Calculated properties

Compound, Symmetry, Functional, Magnetic moment [μ_B/atom]
BaGeO3, P63/mmc, DFT-r2SCAN, 0.00
rutile-type ruthenium dioxide, -, DFT-PBEsol, 0.00
triclinic Ba2Co(SeO3)3, P-1, r2SCAN+U, 0.00
tetrarooseveltite (bismuth arsenate), -, DFT-HSE06, 0.00
hexagonal ordered Ga0.5Al0.5Se, P-6m2, r2SCAN+rVV10, 0.00
hexagonal Hf2Ge, P63/mmc, r2SCAN+rVV10, 0.00
Li3Au13, Im-3m, DFT-r2SCAN, 0.00
Zr5Sn3, P63/mcm, r2SCAN+rVV10, 0.00